Calculated properties

At the r2SCAN+rVV10 level, HfCl4 adsorbed on a full inhibitor layer of ethanol (bound by EtOH → C2H5O* + ½ H2; 6.7 per nm²), less one molecule per cell, on bare tungsten(110) (A = 1.48 nm² per cell) (remark: not checked against measurements; it binds more strongly between the inhibitors; the reference layer relaxed to a lower form) shows a molecular adsorption energy (negative if bound) of -0.39 eV.
At the a collision-limit estimate on PBE0-D3(BJ) level, the gas-phase reaction MnCp(CO)2(NH3) → MnCp(CO)(NH3) + CO (remark: not checked against measurements; a ground state's spin is unsure) shows a log10 of an upper bound on the high-pressure rate constant in s⁻¹ (200 °C) of 2.3, a log10 of an upper bound on the high-pressure rate constant in s⁻¹ (300 °C) of 5.2 and a log10 of an upper bound on the high-pressure rate constant in s⁻¹ (400 °C) of 7.3.